According to DFT (LDA), neutral As on the Ga site (site 2 of 3) in In5Ga3As4Sb4 in P1 (calculated in a cell of 32 atoms) has a calculated gap between the highest occupied and lowest unoccupied levels of 0.000 eV.

At the DFT-HSE06 level, a neutral P monovacancy (site 5 of 5) in Ga5AlP5As in P1 (calculated in a cell of 24 atoms) shows a calculated gap between the highest occupied and lowest unoccupied levels of 0.000 eV.

According to DFT-HSE06, Cu substituting for In in In2S3 in R-3c (1 in 12) has a calculated gap between the highest occupied and lowest unoccupied levels of 0.873 eV, a net magnetic moment of the simulation cell (spin only) of 2 μB and a max. atomic spin moment ms of 0.580 μB.

According to DFT (LDA), S-site P (site 4 of 6) in ZrSn4S6Se4 in P3m1 (substitution level 1/18) has a calculated gap between the highest occupied and lowest unoccupied levels of 0.095 eV.

At the DFT-PBEsol level, Ga4GeSb2Se in I-42m shows a calculated gap between the highest occupied and lowest unoccupied levels of 0.000 eV.

According to DFT-r2SCAN, In5Ga3As8 in Pm has a calculated gap between the highest occupied and lowest unoccupied levels of 0.200 eV and a calculated largest spacing between adjacent energy levels near the Fermi level of 0.200 eV.

At the DFT-r2SCAN level, a neutral Al vacancy (site 2 of 2) in In4GaAl2As7 in R3m (42-atom cell) shows a calculated gap between the highest occupied and lowest unoccupied levels of 0.000 eV.

According to DFT-HSE06, Sb-site Se (site 4 of 4) in In5Al3As4Sb4 in R3m (substitution level 1/12) has a calculated gap between the highest occupied and lowest unoccupied levels of 0.000 eV.